DFT results

Compound & System & Theory & d_min(Co-Ru) at the Co solute [Å] & Bader charge of the cobalt solute [e] & Local magnetic moment of the Co solute from Hirshfeld analysis [Bohr magnetons] & Voronoi volume of the Co solute [Å3] \\
\hline
Co at the Σ13 symmetric tilt grain boundary of hcp Ru with boundary plane (31-40) and tilt axis [0001] & optimal segregation site, A = 0.83 nm² per solute atom & r2SCAN & 2.37 & 0.18 & 1.66 & 13.3 \\